Task: estimate the PBEsol result for indium-site tin (site 2 of 4) in In4N3P (P3m1) (1 in 16).
Answer: electronic DOS in a window of about ±0.4 eV centered on the Fermi energy 0.112 states/eV per atom

Q: What does LDA give for Ga substituting for Ta in TaB2 (P-3m1) (1 in 18)?
A: The electronic DOS in a window of about ±0.4 eV centered on the Fermi energy is 0.320 states/eV per atom.

Task: estimate the HISS result for Nb4Mo3Ru7 (P2/m).
Answer: electronic DOS in a window of about ±0.4 eV centered on the Fermi energy 0.353 states/eV per atom

Task: estimate the PBEsol result for niobium-site tantalum in NbRh (P4/mmm) (1 in 16).
Answer: electronic DOS in a window of about ±0.4 eV centered on the Fermi energy 0.847 states/eV per atom